Calculated properties

Formula, Symmetry, Functional, Computed energy of the lowest unoccupied state relative to the highest occupied state [eV]
ordered Hf0.6Ti0.4S0.4Se1.6, "P3m1, #156", rev-vdW-DF2, 0.000